- YSi2 (001) (I41/amd) on a Nd2O2Se (01-11) (P-3m1) substrate: r²SCAN+rVV10 shortest nearest-neighbor distance across the interface 1.72 angstrom, interfacial dipole shift 1.33 eV
- largely disordered BaZr on amorphous HfO2 with 4.5 O/nm² between them: r²SCAN with HSE06 band edges (remark: a learned potential made the glass; doubtful) Schottky barrier Φp 4.649 eV
- F-43m TiPtSn(110) on P212121 Ag2SiO3(011): r²SCAN+rVV10 work of interfacial separation 2.66 J m-2, shortest nearest-neighbor distance across the interface 1.84 angstrom, interfacial dipole shift 0.61 eV
- MnAs (10-10) (P63/mmc) on a Ga2AsP (100) (P-4m2) [zincblende (110)] substrate: r²SCAN+rVV10 shortest nearest-neighbor distance across the interface 2.45 angstrom, interfacial dipole shift 0.02 eV